Calculated properties

Q: What does HSE give for an As dopant on a Se site (site 2 of 4) in triclinic CdZn₅S₂Se₄ (P1, #1) (substituted fraction x = 1/8)?
A: The theoretical maximum gap around the Fermi energy is 1.975 eV and the theoretical electronic gap between occupied and empty levels is 0.000 eV.